formula & symmetry & theory & remark & result \\
\hline
TiTa2NbO8 & Pmmm & PBE & - & density of states within about 0.4 eV of the Fermi energy 0.484 states/eV per atom; spin polarization near E$_F$ 18.38 %; largest local magnetic moment (spin contribution) 0.406 Bohr magnetons \\
Mn3Ni3SbP2 & P-6 & PBE & - & volume per atom 12.7 Å^3/atom \\
ordered ZnS$_{0.5}$Se$_{0.5}$ & P$\bar{4}$m2 & PBEsol & without LO-TO splitting & highest phonon wavenumber at q = 0 (without LO–TO splitting) 285 cm^-1 \\
Nb$_7$Co$_6$ & R$\bar{3}$m & r²SCAN & - & density of states within about 0.4 eV of the Fermi energy 1.029 states/eV per atom \\